compound & space group & system & method & remark & result \\
\hline
cubic Ti3InN & Pm-3m & - & optB88-vdW & doubtful & density of states within about 0.4 eV of the Fermi level 1.041 states/eV per atom \\
Hf3S2Se2Te2 & - & P substitutional on Te in a sheet, substituted fraction x = 1/6 & DFT-PBEsol & - & density of states within about 0.4 eV of the Fermi level 0.128 states/eV per atom \\
B2 YZn & Pm-3m & - & DFT-PBE & - & density of states within about 0.4 eV of the Fermi level 0.918 states/eV per atom; Drude plasma energy (mean over directions) 4.164 eV; resistivity times mean free path, ρλ (mean over directions) 10.66 10⁻¹⁶ Ω m² \\
TaMoN2 & P-3m1 & C substituting for N, 12.5% C & DFT-PBE & - & density of states within about 0.4 eV of the Fermi level 0.355 states/eV per atom \\
tetragonal Pb3Si2C & I-4m2 & neutral Pb vacancy defect (next to 4 Si), supercell of 30 atoms & DFT-PBE & - & density of states within about 0.4 eV of the Fermi level 0.260 states/eV per atom \\
TiSnTaS6 & P3m1 & neutral S vacancy (site 3 of 6), 36-atom cell & SCAN & - & density of states within about 0.4 eV of the Fermi level 0.258 states/eV per atom \\
monoclinic ordered Hf1.5Zr0.5CN & Pm & neutral N vacancy defect (next to 4 Hf and 2 Zr), supercell of 32 atoms & DFT (LDA) & - & density of states within about 0.4 eV of the Fermi level 0.232 states/eV per atom \\
hexagonal hafnium diboride & - & - & DFT-r2SCAN & - & density of states within about 0.4 eV of the Fermi level 0.090 states/eV per atom \\
hexagonal TaSe2 (tantalum(IV) selenide) & P6_3/mmc & - & DFT-PBE & doubtful & density of states within about 0.4 eV of the Fermi level 0.643 states/eV per atom \\
trigonal TaVN2 & P3 & neutral vanadium vacancy defect (site 2 of 3), supercell of 36 atoms & DFT (LDA) & - & density of states within about 0.4 eV of the Fermi level 0.294 states/eV per atom \\
Fe & I4/mmm & neutral Fe interstitial, under -1% of biaxial strain in the (001) plane, 32-atom cell & DFT-PBE & doubtful & density of states within about 0.4 eV of the Fermi level 1.282 states/eV per atom; spin polarisation near the Fermi level -1.77 %; net spin moment of the cell 2.201 μB; largest spin moment on one atom 1.904 μB \\
trigonal SnSi2Ge3 & P3m1 & - & DFT-r2SCAN & - & density of states within about 0.4 eV of the Fermi level 0.060 states/eV per atom \\
trigonal TaSiC2 & P3m1 & Ga substitutional on Si (site 2 of 3), substituted fraction x = 1/12 & DFT-r2SCAN & - & density of states within about 0.4 eV of the Fermi level 0.207 states/eV per atom \\
hexagonal TaWC2 & P-6m2 & - & DFT-PBEsol & - & density of states within about 0.4 eV of the Fermi level 0.486 states/eV per atom \\
monoclinic ordered Ta0.5Nb0.5P & Cm & Ge substitutional on P (site 1 of 6), with 8.33% germanium & DFT-PBE & - & density of states within about 0.4 eV of the Fermi level 0.272 states/eV per atom \\
osbornite (titanium mononitride) & - & neutral H in an interstitial position, supercell of 32 atoms & LAK & - & density of states within about 0.4 eV of the Fermi level 0.386 states/eV per atom \\
MoSi4C5 & P3m1 & - & GFN1-xTB (tight binding) & - & density of states within about 0.4 eV of the Fermi level 0.351 states/eV per atom; shear modulus (Hill average) 69.31 GPa; Young's modulus (Hill average) 183.1 GPa; elastic constant C11 305.9 GPa; elastic constant C12 143.8 GPa; elastic constant C13 76.05 GPa \\
orthorhombic ordered W0.5Mo0.5Si2 & Cmmm & - & DFT-PBE & - & density of states within about 0.4 eV of the Fermi level 0.132 states/eV per atom \\
hexagonal NaTlIn2C2 & P-6m2 & Zn substitutional on Tl, substituted fraction x = 1/4 & DFT-r2SCAN & - & density of states within about 0.4 eV of the Fermi level 0.256 states/eV per atom \\
Ta2W3Ge5Si5 & Cm & neutral Si vacancy (next to 1 Ge, 4 Si, 4 Ta and 1 W), 45-atom cell & DFT-PBE & - & density of states within about 0.4 eV of the Fermi level 0.302 states/eV per atom \\
trigonal SrInCdSb2 & P3m1 & - & DFT-PBEsol & - & density of states within about 0.4 eV of the Fermi level 0.278 states/eV per atom \\
NaLiBa2Ca4N2 & Amm2 & - & DFT-PBE & - & density of states within about 0.4 eV of the Fermi level 0.674 states/eV per atom \\
monoclinic RuNiSi4 & C2/m & - & DFT-PBE & - & density of states within about 0.4 eV of the Fermi level 0.262 states/eV per atom \\
trigonal TaMoS2Se2 & P3m1 & neutral Se antisite on the Mo site, supercell of 24 atoms & PBE+D3(BJ) & - & density of states within about 0.4 eV of the Fermi level 0.501 states/eV per atom \\